r²SCAN run on normal spinel magnesium aluminium oxide, Ru interstitial (remark: the guest may have taken a host atom's site) finished: Bader charge of the Ru atom (defect charge +4) = 1.85 e